formula, space group, system, theory, theoretical band gap E_g [eV]
Ca3Sr3SiS8, "R-3m, rhombohedral", -, DD-r2SCANH+SOC, 2.80
BiYO2I2, "P4mm, tetragonal", "+3% (001) biaxial strain, out-of-plane dimension fixed", evGW@r2SCAN, 3.30
ZrMgSb, "P4/nmm, tetragonal", -, HSE06 hybrid DFT, 0.00
NiCu3Mo2Ti6, "I4mm, tetragonal", -, HSE06 hybrid DFT, 0.00